First-principles data

r²SCAN+rVV10 predicts that Rb2SnS3 (space group C2/m) has a hole effective mass along b of 0.76 m_0, an effective mass of holes at 17° to the ab-plane normal of 12 m_0 and an effective mass of holes at 17° to the a-axis of 33 m_0.